Computed values

| Formula | Space group | Case | Method | Remark | Result |
|---|---|---|---|---|---|
| isolated neutral La–Tl atom pair | - | zero of energy at infinitely separated atoms, lowest electronic state obtained | scalar-relativistic ωB97M-V | not checked against measurements | E_int at R = 0.4 Å 9500.2 eV; E_int at R = 0.45 Å 6674.8 eV; E_int at R = 0.5 Å 4844.2 eV; E_int at R = 0.6 Å 2674.6 eV; E_int at R = 0.7 Å 1548.6 eV; E_int at R = 0.8 Å 944.1 eV |
| electron-impact cracking of CF₂Br gas to CF₂⁺ + Br + 2e⁻ | - | - | B2GP-PLYP-D3(BJ)//ωB97X-D3(BJ) | not checked against measurements | thermochemical onset at 0 K 12.68 eV |
| ordered Hf₀.₅Zr₀.₅O₂ | Pc | Cu dopant on a Hf site, spin state with total moment 3 μB for defect charge 0 and 2 μB for defect charge -1 | HISS | the same atoms are lower as another defect; the spin is unsure; a lower electronic state was found; such values missed their lab check | lattice relaxation energy in charge state 0, starting from the relaxed structure of charge state -1 1.35 eV; Huang–Rhys factor S for relaxation in charge state 0 from the geometry of charge state -1 43; accepting-mode phonon energy ħΩ for charge state 0, along the 0/-1 configuration coordinate 27 meV; lattice relaxation energy in charge state -1, starting from the relaxed structure of charge state 0 1.23 eV; Huang–Rhys factor S for relaxation in charge state -1 from the geometry of charge state 0 37; accepting-mode phonon energy ħΩ for charge state -1, along the 0/-1 configuration coordinate 28 meV |
| MoN | Pnma | Ni migration by the interstitial mechanism, axes b < c < a | PBEsol on r²SCAN geometries | not checked against measurements; the perfect host can distort, which makes this less sure | diffusion barrier along [010] 2.65 eV; migration barrier in all three dimensions 2.97 eV; E_sol of Ni at the highest saddle point (μ_Ni = E_bulk) 6.99 eV |
| aqueous [Pt(C6H5N3)(OH)(H2O)2]⁺ | - | square planar, singlet, ligand bound by 1 ring N, protonated at ring N; ligand, in any protonation state: benzotriazole | B3LYP-D4/C-PCM with no outer waters | - | bond distance from Pt to the endocyclic N atom of the ligand 1.982 angstrom; length of the Pt–O(H) bond 1.977 angstrom; shortest Pt–OH2 bond length 2.087 angstrom; longest Pt–OH2 bond length 2.106 angstrom |
| Al | Fm-3m | (111) cleavage with Bi replacing Al atoms at the fracture plane, Bi coverage 3.63 atoms nm⁻² or 1 per 4 primitive 1×1 cells, no net cell charge, cleavage through a 2.30 Å interlayer gap | r²SCAN | the guests' form in the crystal is probably only metastable | rigid-body separation energy E_sep at a crack opening of 0.25 Å 0.084 J m-2; rigid-body separation energy E_sep at a crack opening of 0.45 Å 0.233 J m-2; rigid-body separation energy E_sep at a crack opening of 0.65 Å 0.388 J m-2; rigid-body separation energy E_sep at a crack opening of 0.9 Å 0.563 J m-2; rigid-body separation energy E_sep at a crack opening of 1.4 Å 0.830 J m-2; rigid-body separation energy E_sep at a crack opening of 2.2 Å 1.071 J m-2 |
| Co(CO) + F⁻ channel of DEA to gaseous CoF(CO) | - | - | B2GP-PLYP-D3(BJ)//ωB97X-D3(BJ) | not checked against measurements | thermochemical onset at 0 K 2.45 eV |
| Si | - | C in an interstitial position, electrically neutral | GGA-PBEsol | rough, as its electronic state depends on the k-points; rough, as it relaxed to another structure than r2SCAN's; that move may be an artifact of one k-point; rough, as its distortion may be an artifact of one k-point | on-site force constant of C along the softest direction 2.5 eV/Å²; middle eigenvalue of the on-site force-constant matrix of C 24.6 eV/Å²; on-site spring constant k_max of carbon in the direction of greatest stiffness 30.6 eV/Å² |
| sinoite (Si₂N₂O) | - | Ti dopant on a Si site, charge -2, spin 1, about C1 symmetry, nucleus: O with 1 Si at 1.57 Å and 1 Ti at 1.91 Å, 1.91 Å from the atom with the most spin | HSE | this charge is never the stable one; the ground state is unsure | smallest-magnitude principal value of the ¹⁷O hyperfine tensor 3.84 MHz; ¹⁷O principal hyperfine coupling constant (middle by magnitude) 4.62 MHz; ¹⁷O HFC principal value Aii (greatest in magnitude) 5.69 MHz; core contribution to the ¹⁷O Fermi contact term -0.31 MHz |
| TiHF⁻ + H dissociation channel of electron attachment to an isolated TiH₂F molecule | - | - | PBE0-D3(BJ)//ωB97X-D3(BJ) | not checked against measurements; a ground state's spin is unsure | thermochemical onset at 0 K 1.89 eV |
| self-trapped holes (a peroxide at charge +2) in amorphous InGaZnO4 of low density (5.53 g/cm³) | - | on atoms within a few Å of an O site at the top of the valence band, originally bonded to Ga at 2.00 Å, Zn at 2.06 Å, In at 2.08 Å, In at 2.16 Å | DD-PBE0 | a learned potential made the glass; not checked against measurements, and a related check on crystals missed; one site in one model; includes a lasting rearrangement of the glass | E_CBM - E(0/2+) 2.38 eV; E(0/2+) - E_VBM 1.29 eV |
| monoclinic HfO₂ | - | Re dopant on a Hf site, net spin moment: 3 μB for charge -2, 2 μB for charge -3, metastable defect configuration for charge -3 | HSE | one charge is never the lowest (negative U); the spin is unsure; the host also self-traps holes; such values missed their lab check | full width at half maximum of the emission band at 0 K for hole capture at charge -3 0.47 eV |
| (001) SnF₄ surface | - | reaction SnCl3* + F* → Sn vacancy + SnFCl3(g) at a top Sn atom (originally bonded to 6 F), cell area 1.65 nm² | rev-vdW-DF2//r²SCAN+rVV10 | not checked against measurements; a state may be metastable | energy change on desorption of the etch product 1.79 eV |
| Cu interstitial in hydrogenated amorphous silicon carbonitride (a-SiCN:H, 39 at.% H) | - | electron chemical potential at midgap | HSE06 on r²SCAN geometries | not checked against measurements; the glass is a bond-switching model; no lower charge was tried | ground-state charge state 1 e |
| splitting of Ta(CH₃O)₅* into Ta(CH₃O)₄* and CH₃O* on the TaSi₂(10-12) surface with silicon as the outermost layer | - | - | RPBE//rev-vdW-DF2 | the reactant is unbound in this method, so this means little | transition-state energy relative to the adsorbed reactant 0.03 eV |
| 0.25 ML O(hcp)/Ru(0001)-(2×2) | - | Si atom (bonded to N and 3 C) of intact adsorbed SiMe3(NEt2), coverage 0.99 × 10¹⁴ cm⁻² | r²SCAN on r²SCAN+rVV10 geometries | - | Bader atomic charge q(Si) in the electronic ground state 2.86 e |
| ordered Ge₀.₂₅Si₀.₇₅ | P-4m2 | Mg in an interstitial position, alloy with an ordered atomic arrangement | DD-RSH-CAM | - | nearest-neighbour Mg–Si distance, charge state +1 2.53 angstrom |
| Ir(111) surface with a 1/4 ML (2×2) oxygen overlayer in fcc hollow sites | - | C atom (in C4F5; bonded to 2 F and C, and to Ir of the surface) of reacted hexafluorobutadiene (split into F (on Ir) and C4F5 (on Ir and O)), coverage 0.98 × 10¹⁴ cm⁻² | PBEsol ΔSCF on r²SCAN+rVV10 geometries | not checked against measurements; other products may be lower | ΔBE(C 1s) vs. C bonded to 2 F and C in C₄F₆(g) after adding Φ of the adsorbate-free surface -2.79 eV |
| an adlayer of PF3 on Si-terminated MnP-type RhSi(011) (axes b < a < c) | - | 1.58 nm² cell | r²SCAN+rVV10//rev-vdW-DF2 | not checked against measurements | mean energy of adsorption per adsorbed species at 4.4 nm⁻² (more negative = stronger binding, zero = unbound) -1.38 eV; mean energy of adsorption per adsorbed species at 5.1 nm⁻² (more negative = stronger binding, zero = unbound) -1.36 eV |
| Ga dangling bond (backed by three N) with added Cl near the interface of Al2O3 on Al0.25Ga0.75N(0001) | - | 0.8 Å into the Al₀.₂₅Ga₀.₇₅N from its (0001) gallium-face interface with Al₂O₃ (interface 1) | HISS | one site in one model; the site was built around H, so may be tight; a lower structure may be missing; not checked against measurements | ΔE_rxn for passivation at EF = (EC + EV)/2 of Al₀.₂₅Ga₀.₇₅N (molecular Cl₂ reservoir, negative = exothermic) -0.69 eV; passivation reaction energy (negative if exothermic) from HCl, releasing 1/2 H2 (Fermi level at mid-gap of Al0.25Ga0.75N) 0.33 eV |
| reaction of the OH⁻ anion with Si(NH₂)₃–N(CH₃)SiH₃ (model compound for SiCN) that cleaves the Si–N linkage in water | - | associative pathway, 3 additional explicit waters, etchant concentration 1 mol/L | LC-ωPBE-D3(BJ)/SMD//B3LYP-D4 | this method missed its lab check; the change with temperature is unreliable; ωB97M-V's Si-N barriers are far below those from measured etch rates | log10 of the per-bond transition state theory rate in s⁻¹ at 80 °C in 1 M etchant 0.8 |
| amorphous In-Ga-Zn oxide (In:Ga:Zn = 3:2:1) | - | Zn atom (bonded to 4 O; 3.87 Å from the defect) at an O vacancy holding one H (charge -1; as H on metal; the missing O was bonded to 2 In and 1 Zn; nearest metals In at 2.0 Å, Zn at 2.3 Å, In at 2.5 Å, Ga at 2.8 Å and Ga at 3.4 Å) | r²SCAN | not checked against measurements; a learned potential made the glass; it may ionize in a larger cell; metals trap two of the electrons, and in HSE06 such forms are almost never as stable as charge +1; without the cell's charged background, about 0.2 eV higher per unit of positive charge; with the core hole its sign may differ | initial-state Zn 1s core-level shift (CLS) from the mean Zn binding energy in the defect-free film 0.61 eV; Zn 1s BE shift (initial state only, same atom, defective minus pristine) 0.10 eV |
| H interstitial close to the Si(001)/Si₄O₅N₂ interface | - | 0.5 Å on the Si side of interface 2, coordinated by 1 N at charge +1 and by 1 Si at charge -1 | r²SCAN | one site in one model; shallow levels aren't counted; its depth differs with its charge | defect charge stable across the Si bandgap 1 e |
| SiH₂Cl* on Si-terminated CoSi₂(111) precovered with 16.1 Si*/nm² | - | A = 1.12 nm² | rev-vdW-DF2 | - | sum of net atomic Bader charges over the adsorbate 0.04 e; Δφ on adsorption -0.06 eV; top harmonic vibrational frequency of the adsorbed species 2164 cm⁻¹ |
| isolated neutral Li–B atom pair | - | lowest electronic state obtained, classical binary collision, repulsive part of the potential only, energy in the centre-of-mass frame | scalar-relativistic LDA | not checked against measurements | elastic momentum-transfer cross section Qm at 100 eV 0.716 Å²; elastic momentum-transfer cross section Qm at 300 eV 0.299 Å²; elastic momentum-transfer cross section Qm at 1000 eV 0.0861 Å²; elastic momentum-transfer cross section Qm at 3000 eV 0.0208 Å² |
| orthorhombic OsB₂ | Pmmn | relaxed using the r2SCAN functional, a the shortest axis and b the longest | PBEsol + Boltzmann transport with a constant mean free path | the same calculation in r2SCAN missed its lab check; the mean Hall coefficient's sign depends on the scattering that is assumed | ordinary RH at 295 K (H ∥ a, low-field limit, negative if electron-like) -0.460 ×10⁻¹⁰ m³/C; ordinary Hall coefficient R0 at 295 K in a weak field parallel to b (negative for electron-like carriers) -3.51 ×10⁻¹⁰ m³/C; low-field ordinary Hall coefficient RH at 295 K for B ∥ c 2.18 ×10⁻¹⁰ m³/C; ordinary ⟨RH⟩ (295 K, B → 0, orientation average) -0.595 ×10⁻¹⁰ m³/C |
| Si dangling-bond defect backed by Ge, O and Si, one each, near the interface of HfO₂/SiO₂ on Si₀.₇₅Ge₀.₂₅(001) strained to Si | - | 0.6 Å into the Si0.75Ge0.25 from interface 1, the upper (001) face of Si0.75Ge0.25 against SiO2, total charge 0, reaction: Si-H + HCl → Si-Cl + H2 | RPBE + transition-state theory with a kT/h prefactor | one path at one site in one model; an end point may not be fully relaxed; not checked against measurements | log10 of the zero-point-energy-corrected forward reaction frequency in Hz (s⁻¹) at 125 °C -22.8; log10 of the zero-point-energy-corrected forward reaction frequency in Hz (s⁻¹) at 400 °C -8.0; log10 of the ZPE-corrected reverse rate constant in s⁻¹ at 125 °C -14.7; log10 of the ZPE-corrected reverse rate constant in s⁻¹ at 400 °C -3.2 |
| amorphous SiO₂ surface bearing 4.1 OH groups per nm² | - | RuO4 adsorbed on a full inhibitor layer of 1,3-dimethylimidazol-2-ylidene (bound by IMe + H* → C5H9N2*; 0.7 per nm²), supercell area of 1.45 nm² | transition-state theory on r²SCAN+rVV10 | not checked against measurements; one patch of a glass that a learned potential made; the slab has a lower form; with estimated vibrations | Arrhenius parameter Ea of molecular desorption at 250 °C 0.57 eV; lg(A/s⁻¹) for desorption of the undissociated molecule, T = 250 °C 15.4; log10 k_des (k_des in s⁻¹) for desorption of the intact molecule at 150 °C 8.5; log10 k_des (k_des in s⁻¹) for desorption of the intact molecule at 250 °C 9.9; log10 k_des (k_des in s⁻¹) for desorption of the intact molecule at 350 °C 10.7 |
| homogeneous gas reaction in which MoF₆ and SiH₂I₂ swap ligands to yield MoF₅I and SiH₂FI | - | - | transition-state theory with Eckart tunneling on r²SCAN-D4//ωB97X-D3(BJ) | not checked against measurements | log10 k at 100 °C (high-pressure limit, k in cm³ molecule⁻¹ s⁻¹) -28.1; log10 k at 200 °C (high-pressure limit, k in cm³ molecule⁻¹ s⁻¹) -25.3; log10 k at 300 °C (high-pressure limit, k in cm³ molecule⁻¹ s⁻¹) -23.5; log10 k at 400 °C (high-pressure limit, k in cm³ molecule⁻¹ s⁻¹) -22.2 |
| bare Mo(110) | - | reaction [O]* + Mo(CO)6 → [O]Mo(CO)5* + CO at a full inhibitor layer of butanoic acid (bound by nPrCOOH → C4H7O* + O* + ½ H2; 3.9 per nm²), less one molecule per cell,, 1.54 nm² cell, gas at 10 Pa | transition-state theory on rev-vdW-DF2//r²SCAN+rVV10 | not checked against measurements; from a constrained structure, not a true saddle; other bonds change too; with estimated vibrations | lg(r_net / s⁻¹) per site, competing pathways excluded, T = 150 °C -6.9; lg(r_net / s⁻¹) per site, competing pathways excluded, T = 250 °C -6.3; lg(r_net / s⁻¹) per site, competing pathways excluded, T = 350 °C -5.8 |
| Ta(CH₃)(NH)Cl₂* dissociation to Ta(CH₃)NCl₂* + H* over ε-TaN(10-11) with N termination | - | - | rev-vdW-DF2 | this method missed its lab check; the barrier may be far too high, as the path may not begin at the reactant's lowest pose | transition-state energy relative to the adsorbed reactant 1.00 eV |
| wurtzite AlN alloyed with Mg and Ti at 16.7% and 16.7% of the cation sites, respectively | - | (0001) layer biaxially strained by -1%, one quasi-random Al₃₂Mg₈Ti₈N₄₈ structure, one polar domain | r²SCAN | not checked against measurements | e33 piezoelectric coefficient 1.53 C/m2; e31 piezoelectric coefficient -0.61 C/m2; e15 piezoelectric coefficient -0.28 C/m2; e31,eff of a substrate-clamped thin film -1.24 C/m2 |